Computed values

At the r2SCAN shifted to the HSE06 gap level, RbBeF3 in P2_12_12_1 shows an a-axis refractive index at 589 nm of 1.36, an index of refraction along b at a wavelength of 589 nm of 1.36 and a refractive index at 589 nm for light polarized along c of 1.37. In the lab, RbBeF3 (phase not stated) shows a refractive index of 1.338 (at 589 nm). At the r2SCAN shifted to the HSE06 gap level, Tl3ThF7 in Cm shows a refractive index (589 nm, nearly ⊥ bc plane) of 1.73, an index of refraction along b at a wavelength of 589 nm of 1.77 and a n(589 nm) at 3° from c of 1.78. At the r2SCAN+rVV10 shifted to the HSE06 gap level, C4H5FO2 in P2_1/c shows an index of refraction along b at a wavelength of 589 nm of 1.63, a refractive index at 589 nm for light polarized at 23° to a of 1.63 and a n(589 nm) at 46° from c of 1.74. According to r2SCAN+U shifted to the HSE06 gap, Mn2OF3 in Cmcm has an a-axis refractive index at 589 nm of 3.45, an index of refraction along b at a wavelength of 589 nm of 4.26 and a refractive index at 589 nm for light polarized along c of 5.11. At the r2SCAN shifted to the HSE06 gap level, Cs2SiB4O9 in C2 shows an index of refraction along b at a wavelength of 589 nm of 1.58, a refractive index at 589 nm for light polarized at 61° to a of 1.58 and a n(589 nm) at 17° from c of 1.60. At the r2SCAN shifted to the HSE06 gap level, Gd2Cu(SeO3)4 in P2_1/c shows a refractive index (589 nm, nearly ⊥ bc plane) of 1.87, an index of refraction along b at a wavelength of 589 nm of 1.88 and a n(589 nm) at 3° from c of 1.94. According to r2SCAN shifted to the HSE06 gap, α-FeP4 has a refractive index (589 nm, nearly ⊥ bc plane) of 4.15, a n(589 nm) at 7° from c of 4.19 and an index of refraction along b at a wavelength of 589 nm of 4.22. At the r2SCAN+rVV10 shifted to the HSE06 gap level, RaVSe3 in Cmc2_1 shows an a-axis refractive index at 589 nm of 3.02, an index of refraction along b at a wavelength of 589 nm of 3.10 and a refractive index at 589 nm for light polarized along c of 2.86.